Simulation summary

conversion of Ir(acac)* and H* into Ir* and Hacac* on an Ir(211) slab, Hacac: acetylacetone (enol), acac: acetylacetonate by harmonic transition-state theory on rev-vdW-DF2 (remark: this method missed its lab check on barriers; the saddle is only one stage's, and another may be higher; DFT didn't follow the whole path) => log10 of the forward rate constant in s⁻¹ (200 °C, per site at unit coverages) -0.9, log10 of the forward rate constant in s⁻¹ (300 °C, per site at unit coverages) 1.6, log10 of the forward rate constant in s⁻¹ (400 °C, per site at unit coverages) 3.3, log10 of the backward rate constant in s⁻¹ (300 °C, per site at unit coverages) 6.7